compound, system, theory, remark, electronic free energy relative to its polar form with 10×10¹³ holes per cm² [meV per 10-atom cell], electronic free energy relative to its polar form with 3×10¹³ holes per cm² [meV per 10-atom cell], electronic free energy relative to its polar form with 1×10¹³ holes per cm² [meV per 10-atom cell], electronic free energy relative to its polar form with no carriers [meV per 10-atom cell], electronic free energy relative to its polar form with 1×10¹³ electrons per cm² [meV per 10-atom cell], electronic free energy relative to its polar form with 3×10¹³ electrons per cm² [meV per 10-atom cell]
a CuInP2S6-type monolayer of CuInP2Se6 at the transition state of uniform polarization reversal, "the polar form is taken with its dipole pointing up, doped by two symmetric gates, carriers at 300 K, atoms held fixed", DFT-PBEsol, not checked against measurements, -93.85, 14.25, 46.89, 63.37, 62.35, 57.49